crystal & symmetry & system & method & remark & result \\
\hline
Zr3Ru2Pt & P4/mmm & +3% biaxial strain in the (001) plane, other dimensions held & LAK & - & theoretical electronic band gap 0.00 eV \\
ZnRhCo2C & P4/mmm, tetragonal & - & SevenNet-0 (machine-learned potential) & - & Voigt–Reuss–Hill shear modulus 67.80 GPa; E_Hill 183.1 GPa; stiffness matrix element C11 325.9 GPa; stiffness matrix element C12 140.1 GPa; stiffness matrix element C13 130.2 GPa; stiffness matrix element C33 380.9 GPa \\
ZnNiO2 & R3m & spins up-up-down-down & WC & - & net magnetization 0.00 μB/atom \\
Ca2ZnNSb & P21/m, monoclinic & biaxially strained by +0.5% in the (100) plane & optB88-vdW & - & atomic volume 22.2 Å3/atom \\
Li3AcSb2 & P-3m1, trigonal & - & SevenNet-l3i5 (machine-learned potential) & - & incompressibility 39 GPa \\
In2AgSb & P4/mmm, tetragonal & - & PBEsol & - & formation enthalpy 0.10 eV per atom \\
RuNi3Ge2Si2 & Amm2 & -1% uniaxial strain along [010] & r2SCAN & - & lattice parameter along the a axis 3.099 Å; b 6.664 Å; c 9.735 Å; density ρ 7.907 g/cm³; mean nearest-neighbour (NN) spacing 2.364 Å; shortest Ge–X distance (X in the first shell) 2.377 Å \\
MgCdZn2Se4 & I-4m2, tetragonal & - & r2SCAN & - & formation enthalpy -0.77 eV per atom \\
CoPtNi2 & I-4m2, tetragonal & - & PBEsol & - & net magnetization 0.85 μB/atom \\
Hf2NbVN4 & P-1, triclinic & P-1 ordered phase, 80% dissimilar pairs & PBEsol+SOC & - & near-Fermi-level density of states (DOS, window half-width ≈ 0.4 eV) 0.273 states/eV per atom \\
Hf6Ga2C & P4/mmm, tetragonal & at the lattice parameters of Ti6Ga2C & r2SCAN & - & mean nearest-neighbour (NN) spacing 2.418 Å; mean radius of the first coordination shell around the hafnium site 2.703 Å \\
V2Se3 & C2/m & +0.8% uniaxial strain along [010] & r²SCAN+D3(BJ) & doubtful: the average over energy may be far from the value at the Fermi level itself, and can even change the other way & near-Fermi-level density of states (DOS, window half-width ≈ 0.2 eV) 0.380 states/eV per atom \\
CdZnSnO4 & P2/m, monoclinic & - & MACE-MPA-0 (machine-learned potential) & without LO-TO splitting & ω_max(Γ) 619 cm⁻¹ \\
Cr4AgHgSe8 & F-43m, cubic & collinear uudd ordering & HISS & - & net magnetization 0.00 μB/atom \\
InAl4As4Sb & I-4m2, tetragonal & external pressure of 4 GPa & PBEsol & - & onset of the high-absorption region (α ≥ 10/μm) 2.315 eV; optical reflectance for 589 nm light 36.47 %; index of refraction at 589 nm 4.031; optical extinction coefficient at a wavelength of 589 nm 0.263; index of refraction at 193 nm 1.012; optical extinction coefficient at a wavelength of 193 nm 2.535 \\
Ba2GaNbO6 & Fm-3m, cubic & - & HSE06 & - & formation enthalpy -2.81 eV per atom \\
LuAg4 & I4/m, tetragonal & - & HSE06 & - & theoretical electronic band gap 0.00 eV \\
lithium monoboride (LiB) & P63/mmc, hexagonal & at the lattice parameters of RhB & WC & - & near-Fermi-level density of states (DOS, window half-width ≈ 0.2 eV) 0.548 states/eV per atom; Fermi-surface average of vF 5.497 10⁵ m/s \\
IBrCl2 & P-1, triclinic & - & vdW-DF-C09 & without LO-TO splitting & ω_max(Γ) 289 cm⁻¹ \\
BaCrS2 & P4/nmm, tetragonal & - & TM & - & near-Fermi-level density of states (DOS, window half-width ≈ 0.2 eV) 0.144 states/eV per atom; spin polarization near EF 76.73 %; largest local magnetic moment (spin contribution) 3.511 Bohr magnetons \\
strontium metaborate (SrB2O4) & Cccm, orthorhombic & - & PBEsol & - & optical extinction coefficient at a wavelength of 193 nm 0.048 \\
C23H12F3NO6Te4 & P-1, triclinic & - & rVV10 & doubtful & electron band mass 4.46 m_0 \\
NbZnGa & P63/mmc, hexagonal & - & LDA & - & near-Fermi-level density of states (DOS, window half-width ≈ 0.2 eV) 0.796 states/eV per atom \\
cadmium pyrotantalate (Cd2Ta2O7) & C2/m, monoclinic & - & SG4 & - & theoretical minimum direct band gap 3.448 eV \\